When an N atom (in a molecule with no bond to the surface; bonded to 2 C and Si; accepting an H bond from O) of intact adsorbed SiH(NMe2)3 on α-cristobalite SiO2(101) surface with 4.9 single silanol groups per nm² (adsorbed at a surface density of 0.61 × 10¹⁴ per cm²) is calculated with r2SCAN+rVV10, the interatomic distance between bonded N and C atoms is 1.47 Å, the interatomic distance between bonded N and Si atoms is 1.77 Å, the r(H···A) as hydrogen-bond acceptor from O–H is 1.62 Å and the height above the topmost non-hydrogen atom of the adsorbate-free surface is 2.1 Å.